Computed values

Task: estimate the HSE result for substitutional H on an O site (H_O) in amorphous InGaZnO₄ quenched at 270 K/ps (remark: a learned potential made the glass; not checked against measurements; leaves out levels buried in the valence band; some of its traps are shallow in r2SCAN, and may ionise in a larger cell).
Answer: σ_sites of the occupied KS defect level, charge -1 0.47 eV

Task: estimate the HISS result for a substitutional H on an O site in amorphous indium zinc oxide (In/Zn = 2/1) (remark: a learned potential made the glass; not checked against measurements; leaves out levels buried in the valence band; some of its traps are shallow in r2SCAN, and may ionise in a larger cell).
Answer: σ_sites of the occupied KS defect level, charge -1 0.43 eV

Q: What does DD-PBE0 give for interstitial hydrogen in amorphous indium gallium oxide (In:Ga = 2:1) (remark: a learned potential made the glass; not checked against measurements; leaves out levels buried in the valence band; some of its traps are shallow in r2SCAN, and may ionise in a larger cell)?
A: The standard deviation over sites of the filled Kohn-Sham defect level (charge -1, as a hydroxyl beside two trapped electrons) is 0.43 eV.